First-principles data

rev-vdW-DF2//r²SCAN+rVV10 gives the etch step (*Ge)(*Si)SiCl2 + Cl2(g) → (*Si)SiCl3 + *GeCl (Cl2 breaking the Si-Ge back bond; once the site has reacted with 1 Cl2) on Si₀.₅Ge₀.₅(100)-(2×1) slab with every dimer atom bonded to a single Cl (1.22 nm² surface cell) (remark: not checked against measurements; includes the strain of a crowded layer; one random arrangement of the alloy; other bonds change too) a reaction energy (from the separated reactants to the product, at the best site found) of -1.96 eV. RPBE//rev-vdW-DF2 gives SiF(CH₃)₂(ads) → SiFCH₃(ads) + CH₃(ads) on W(110) (remark: not checked against measurements) a reaction energy (each species adsorbed separately) of -0.35 eV.